CoAl (space group Pm-3m), randomly placed Al vacancies, 6.1 per 100 lattice sites, or 12% of the Al sites, begun with parallel moments, atoms at rest, averaged over directions
functional: PBEsol + Kubo-Greenwood
remark: not fully relaxed
residual resistivity of one spin channel alone (spin parallel to the starting moments): 81 μΩ cm
residual resistivity of one spin channel alone (spin antiparallel to the starting moments): 130 μΩ cm

rutile-phase TiO2 in which, per 12 formula units, P occupies 4 of the Ti sites and 1 Ti site is left empty, lowest arrangement found, stress-free, space group C2, the ideal rutile cell's axes a ≤ b
functional: r²SCAN+rVV10
remark: not checked against measurements; the rutile cell is partly reconstructed
lattice constant a: 4.533 Å
lattice constant b: 4.549 Å
lattice constant c: 3.366 Å
volume per formula unit: 33.69 Å³
largest deviation of a cell angle from 90°: 13.9 degrees

gaseous InOBr, name: bromooxoindium
functional: G0W0@ωB97X-D3(BJ)//ωB97X-D3(BJ)
remark: not checked against measurements
binding energy of occupied level 2 (counted from the highest, with levels of like energy grouped): 11.2 eV
binding energy of occupied level 3 (counted from the highest, with levels of like energy grouped): 12.0 eV
binding energy of occupied level 4 (counted from the highest, with levels of like energy grouped): 14.2 eV
binding energy of occupied level 5 (counted from the highest, with levels of like energy grouped): 23.6 eV
binding energy of occupied level 6 (counted from the highest, with levels of like energy grouped): 25.1 eV
binding energy of occupied level 7 (counted from the highest, with levels of like energy grouped): 26.1 eV

clean GaN(10-10), band of the symmetric N-C stretch of CH3 bonded to N (4 modes per cell) at the reacting site after the step Hf(NMe2)4 → Hf(NMe2)3* + NMe2*, 1.0 nm² cell
functional: r²SCAN+rVV10
remark: the product may have lower forms
harmonic wavenumber of the band's lowest mode: 902 cm-1
harmonic wavenumber of the band's highest mode: 946 cm-1
harmonic wavenumber (as seen by a field normal to the surface): 942 cm-1
harmonic wavenumber (as seen by a field parallel to the surface): 921 cm-1

α-cristobalite SiO2(101) with 4.9 single silanols per nm², etch step (*O)3SiF + HF(g) + H2O(g) → (*O)2SiF2 + *OH + H2O(g) (HF breaking the Si-O back bond, with H2O as the proton's relay; biaxially strained by -2%), 1.57 nm² cell
functional: transition-state theory on HSE06-D3(BJ)//r²SCAN+rVV10
remark: r2SCAN+rVV10 missed its lab check on barriers; the products lie above the transition state
log10 of the rate constant of crossing the barrier in s⁻¹ (from the adsorbed state, 25 °C): -12.5
log10 of the rate constant of crossing the barrier in s⁻¹ (from the adsorbed state, 250 °C): -2.3
log10 of the rate constant of crossing the barrier in s⁻¹ (from the adsorbed state, 600 °C): 3.1

amorphous Ga2O3, Ga atom (with a share of the trapped electrons; neighbours O at 1.85, 1.89 and 1.92 Å; nearest metal Ga at 2.41 Å; 5.18 Å from the defect) at interstitial H (charge -1; as a hydroxyl; nearest metals Ga at 2.4 Å, Ga at 2.6 Å, Ga at 2.8 Å, Ga at 2.8 Å and Ga at 2.9 Å)
functional: HSE06 on r²SCAN geometries
remark: such values missed their lab check; a learned potential made the glass; metals trap two of the electrons
quadrupole coupling C_Q of ⁷¹Ga: -22.7 MHz
field-gradient asymmetry η: 0.78

rutile TiO2 (space group P42/mnm), Ga on Ti's site next to Mg on Ti's site, charge -3, atom: Mg with 6 O at 2.02 to 2.05 Å, part of the defect
functional: r²SCAN ΔSCF
remark: such values missed their lab check, which had only other elements; the frozen core may make Mg's shifts 10 to 20% too large
core-level Mg 2p binding-energy shift (relative to Mg on Ti's site at charge -2): -0.10 eV
initial-state part of the Mg 2p shift (relative to Mg on Ti's site at charge -2): -0.10 eV
final-state (screening) part of the Mg 2p shift (relative to Mg on Ti's site at charge -2): 0.00 eV

initially adsorbate-free Ru(0001) slab with F added at an areal density of 1.3 nm⁻², recoil ejection of F from the surface, kick along the outward normal to the F atom, which has 3 F-Ru bonds to the surface and is outermost, 0.76 nm² cell at 0 K, one trajectory after a recoil of 4.323 eV
functional: r²SCAN molecular dynamics
remark: the fragment may still share charge with the slab where its flight was stopped
magnetic moment within the F's atomic spheres (at 8.32 fs): 0.00 μB
magnetic moment within the F's atomic spheres (at 18.07 fs): 0.00 μB
magnetic moment within the F's atomic spheres (at 27.94 fs): 0.00 μB
magnetic moment within the F's atomic spheres (at 42.37 fs): 0.42 μB
magnetic moment within the F's atomic spheres (at 58.95 fs): 0.48 μB

bare Cu(111) slab, B atom (in BH2; bonded to 2 H, and to 3 Cu of the surface) of the adsorbed product of the step BH3 → BH2* + H*, coverage 1.14 per nm²
functional: r²SCAN+rVV10
remark: the product may have lower forms
shortest bond length B-H: 1.19 Å
longest bond length B-H: 1.27 Å
shortest bond length B-Cu (to the surface): 2.01 Å
longest bond length B-Cu (to the surface): 2.12 Å
height above the adsorbate-free surface's top heavy atom: 1.5 Å

wurtzite AlN (space group P63mc), Zn on Al's site next to Zr on Al's site, charge -1, spin 1/2, about Cs symmetry, nucleus: Zn with 4 N at 1.99 to 2.06 Å, part of the defect, 2.87 Å from the atom with the most spin
functional: DFT-HSE06
remark: the sign means little, as η is near 1
quadrupole coupling eQVzz/h of ⁶⁷Zn: -13.8 MHz
field-gradient asymmetry η: 0.93

amorphous In-Ga-Zn oxide (In:Ga:Zn = 2:3:1), Ga atom (bonded to 6 O; to 5 O without the defect; 3.89 Å from the defect) at an O vacancy holding one H (charge -1; as H on metal; the missing O was bonded to 2 In and 2 Ga; nearest metals Ga at 1.8 Å, In at 2.4 Å, Ga at 2.5 Å, In at 3.1 Å and In at 3.3 Å)
functional: HSE06 on r²SCAN geometries
remark: such values missed their lab check; a learned potential made the glass; it may ionize in a larger cell; metals trap two of the electrons, and in HSE06 such forms are almost never as stable as charge +1
quadrupole coupling C_Q of ⁷¹Ga: 11.1 MHz

HfZrO4 (space group Pc), Pt on Hf's site, polar orthorhombic phase, Hf and Zr in alternate (001) planes, charge +1, spin 1/2, about C1 symmetry, nucleus: Zr with 7 O at 2.01 to 2.38 Å, 2.38 Å from the atom with the most spin
functional: DD-PBE0 on HSE06 geometries
remark: hardly checked against measurements for such a metal; the isotropic part lacks core polarization
axial ⁹¹Zr hyperfine coupling b (A∥ = a + 2b): 0.25 MHz

O_i defect in amorphous Ga-Zn oxide, cation ratio Ga:Zn = 5:1, at a site where it rests at charge 0 as a peroxide ion, with O bonded to Ga at 2.00 Å, Zn at 2.32 Å, and O bonded to Ga at 1.89 Å, Ga at 1.93 Å
functional: DFT-r2SCAN
remark: a learned potential made the glass; not checked against measurements, and a related check on crystals missed; a single hole may be bound too weakly; one site in one model
transition level below conduction band (0/-1): 1.43 eV
transition level above valence band (0/-1): 0.70 eV
transition level above valence band (-1/-2): 0.47 eV

bare Mo(110), N atom (bonded to 2 C and Al, and to Mo of the surface; one of 3 alike) of intact adsorbed Al(NMe2)3, coverage 0.89 per nm²
functional: RPBE ΔSCF on r²SCAN+rVV10 geometries
remark: not checked against measurements
core-level N 1s binding-energy shift (relative to N bonded to 2 C and Al in gaseous Al(NMe2)3, after adding the adsorbate-free surface's work function): -0.10 eV

hydroxylated rutile SnO2(110) at terminal and bridging OH coverages of 4.7 and 4.7 per nm², reaction O-In(acac)2* + H2O → O-In(OH)(acac)* + Hacac (co-reactant's ligand exchange; following O-H* + In(acac)3 → O-In(acac)2* + Hacac; the grafted In is bonded to one O and one OH of the surface), 1.29 nm² cell
functional: r²SCAN+rVV10
remark: this method missed its lab check on barriers; a higher saddle may lie on the way; sensitive to the slab's thickness
activation barrier (from the adsorbed state): 0.64 eV
transition-state energy (relative to the separated reactants): -0.15 eV

bare (001)-oriented monoclinic HfO2 surface, ordered monolayer of the carboxylic acid C12H22O2 (R-COOH → RCOO* + H*, R = undec-10-enyl, H* on a surface anion), 2.53 molecules per nm², 2 per cell
functional: rev-vdW-DF2
remark: not checked against measurements; the surface may rebuild to a lower form; includes a rearrangement of the surface
reaction energy per molecule (from the uncoated surface and the gas, negative if favourable): -3.29 eV
reaction energy per area (from the uncoated surface and the gas, negative if favourable): -8.3 eV/nm²

bilayer of a-Al2O3 on top of a-InGaZn4O7, Al atom (bonded to 4 O at 1.69 to 1.95 Å; 3.2 Å from the defect's centre; 0.3 Å into the amorphous InGaZn4O7 from the interface) at an O vacancy (charge 0; 1.0 Å into the amorphous InGaZn4O7 from the interface) in a stack
functional: HSE06 ΔSCF
remark: atoms' shifts narrowly missed their lab check; one small model of the interface; includes a wider rearrangement of the stack; atoms move off their sites; the frozen core made Al's shifts 12% off in test molecules; includes this model's interface dipole
core-level Al 2p binding-energy shift (relative to the mean line inside the amorphous Al2O3 without the defect): 0.24 eV

CH2 adsorbed on (111)-oriented rhodium after prior adsorption of 1.9 C₅H₅ groups per nm², 1.57 nm² cell
functional: rev-vdW-DF2
remark: this method missed its lab check on clean surfaces; the clean surface's cell may differ in width
change in adsorption energy from the clean surface (positive if weaker): 0.10 eV

β-Si3N4 (space group P63/m), Fe on Si's site, in its lowest form at each charge
functional: DFT-HSE06
remark: the spin is unsure; the supercell may bias an open shell's anisotropy; not checked against measurements
change in formation energy at a hydrostatic volume change of -1.5% (charge 0): 180 meV
change in formation energy at a hydrostatic volume change of +1.5% (charge 0): -180 meV
change in formation energy at -2% biaxial strain in the (001) plane (charge 0): 403 meV
change in formation energy at +2% biaxial strain in the (001) plane (charge 0): -468 meV
change in formation energy at -1% strain under uniaxial stress along [100] in the most favourable orientation (charge 0): 26 meV
change in formation energy at +1% strain under uniaxial stress along [100] in the most favourable orientation (charge 0): -94 meV

Ge(100)-(2×1), with one SH and one H on each dimer, and every SH on the same side of the row, band of the Ge-S stretch of SH bonded to Ge (2 modes per cell) at the reacting site before the step S-H* + MoO2Cl2 → S-MoO2Cl* + HCl, 1.3 nm² cell
functional: r²SCAN+rVV10
harmonic wavenumber of the band's lowest mode: 376 cm-1
harmonic wavenumber of the band's highest mode: 381 cm-1

4H-SiC, vanadium-for-Si substitution complexed with antisite Si on the C sublattice, 4H polytype, charge -1, spin 1, on the quasi-cubic site of C and the quasi-cubic site of Si, about C3v symmetry
functional: PBEsol on HSE06 geometries
net spin on all the C atoms: 0.25 electrons
net spin on all the Si atoms: 0.31 electrons
net spin on all the V atoms: 1.44 electrons

MgZnO2:Hf (Pmc2₁, No. 26) with Hf substituting for 3.12% of the Mg (6.6×10²⁰ cm⁻³), ordered alloy, periodic array of neutral dopants, at the undoped r2SCAN lattice, no spin-orbit coupling
functional: TASK on r²SCAN geometries
remark: the same calculation in HSE06 missed its lab check
calculated change in the band gap on doping (between the host-like band edges): -0.157 eV

bare (111) surface of cubic bixbyite Y2O3, surface Y atom (bonded to 5 O, and to Cl of the adsorbate; 1.3 Å below the adsorbate-free surface's top heavy atom; one of 2 alike) beside intact adsorbed MoO2Cl2, coverage 0.52 per nm²
functional: r²SCAN ΔSCF on r²SCAN+rVV10 geometries
remark: its lab check passed, but had no case like this; partly dissociated, with a bond stretched by over 18%; its calibration, in a metal, may not carry over; at best metastable, as a reacted form is lower; less sure for a transition metal in a compound
core-level Y 3d5/2 binding energy (from the vacuum level of the adsorbate-free surface, calibrated to one measured line): 161.03 eV

OH-terminated amorphous InGaZnO4 (6.9 OH nm⁻²), Hf atom (in Cl2HHfO; bonded to O and 2 Cl, and to 3 O of the surface) of the adsorbed product of the step O-HfCl3* + H2O → O-HfCl2(OH)* + HCl (earlier: HfCl4 binds at O-H and loses Cl as HCl), coverage 0.86 per nm²
functional: r²SCAN+rVV10
remark: one small patch, and a learned potential made the glass; the surface is metastable, as it has a lower form; the product may have lower forms
bond length Hf-O: 2.12 Å
shortest bond length Hf-Cl: 2.40 Å
longest bond length Hf-Cl: 2.49 Å
shortest bond length Hf-O (to the surface): 1.96 Å
longest bond length Hf-O (to the surface): 2.26 Å
height above the adsorbate-free surface's top heavy atom: 0.3 Å

Ge(001)-(2×1) with all other surface sites capped by H, reaction Si3H8(g) → Si2H5* + SiH3* (dissociative adsorption; Si2H5 goes to the Ge atom and SiH3 to the Sn atom) at neighbouring atoms of two dimers in one row (bare Ge and bare Sn), 2.56 nm² cell
functional: r²SCAN+rVV10
Si-Ge distance at the transition state (a bond that the reaction forms): 2.56 Å
Si-Sn distance at the transition state (a bond that the reaction forms): 2.94 Å
Si-Si distance at the transition state (a bond that the reaction breaks): 2.52 Å
lower bound on the transition state's imaginary frequency: 75 cm-1

antipolar orthorhombic (Pbca) HfO2 with In on 6.25% of the cation sites and compensating vacancies on 1.56% of the O sites, clamped to the polar phase's (111) plane at 0% biaxial strain, in its own lowest orientation, one quasi-random Hf30In2O63 cell
functional: DFT-r2SCAN
remark: not checked against measurements
energy relative to the polar Pca21 film: -11.9 meV per formula unit

amorphous indium-zinc oxide (2:1 In:Zn), Zn atom (bonded to 4 O; 3.76 Å from the defect) at interstitial H (charge -1; as H on metal; nearest metals Zn at 1.9 Å, In at 2.0 Å, Zn at 2.1 Å, Zn at 2.8 Å and In at 3.3 Å)
functional: LAK on r²SCAN geometries
remark: such values missed their lab check; a learned potential made the glass; usually not the lowest form at this charge
quadrupole coupling C_Q of ⁶⁷Zn: 13.1 MHz

wurtzite (B4) ZnO with a bare (10-10) surface, surface Zn atom (bonded to 3 O, and to F of the adsorbate; level with the adsorbate-free surface's top heavy atom; Zn-O 1.89 to 2.02 Å, Zn-adsorbate F 2.07 Å) beside reacted HF (split into F (on Zn) and H (on O)), coverage 0.75 per nm²
functional: HSE06 ΔSCF on r²SCAN+rVV10 geometries
remark: its lab check passed, but had no case like this; other products may be lower
core-level Zn 2p3/2 binding-energy shift (relative to the substrate's own line): 0.32 eV

the reaction Sc(Me-amd)Cp2* → Sc(Me-amd)(Cp)* + (Cp)* on Al/Sc-terminated Al3Sc(111) precovered with 6.9 H per nm², 2.03 nm² cell, Me-amd: N,N'-dimethylacetamidinate
functional: harmonic transition-state theory on rev-vdW-DF2
remark: this method missed its lab check on clean surfaces' barriers; the search may have missed a lower arrangement of the layer; the barrier may be far too high, as the top wasn't joined to the reactant; no saddle, as the path falls straight to the products; may be too fast, as any rise to the separated fragments isn't counted
log10 of the forward rate constant in s⁻¹ (200 °C): 4.2
log10 of the forward rate constant in s⁻¹ (300 °C): 5.4
log10 of the forward rate constant in s⁻¹ (400 °C): 6.2

gaseous GaCpMe2⁻, doublet, anion of: (cyclopentadienyl)dimethylgallium
functional: ωB97X-D3(BJ)
lowest Hirshfeld spin population on one methyl ligand: 0.09
highest Hirshfeld spin population on one methyl ligand: 0.10

SiHCl3 adsorbed on Co/Si-terminated CoSi(100) precovered with 3.2 Me-amd per nm², 1.56 nm² cell, Me-amd: N,N'-dimethylacetamidinate
functional: optB88-vdW//rev-vdW-DF2
remark: the same calculation in rev-vdW-DF2 missed its lab check on clean surfaces; a pose with a barely broken bond is lower; an adsorbed state may be short-lived; it may split as it lands; the layer has a lower arrangement that the search missed; the clean surface's cell may differ in width; it binds differently on the clean surface
change in adsorption energy from the clean surface (positive if weaker): 0.47 eV

Si4O5N2/Si(001) stack, N atom (bonded to 3 Si at 1.75 to 1.88 Å; 2.9 Å from the defect's centre; 2.0 Å into the amorphous Si4O5N2 from the interface) at an N vacancy (charge 0; spin moment 1 μB; 1.6 Å into the amorphous Si4O5N2 from the interface) in a stack
functional: PBEsol ΔSCF on HSE06 geometries
remark: atoms' shifts narrowly missed their lab check; one small model of the interface; the mean of any spin-split line; the carrier is trapped on other atoms nearby
core-level N 1s binding-energy shift (relative to the mean line inside the amorphous Si4O5N2 without the defect): 0.03 eV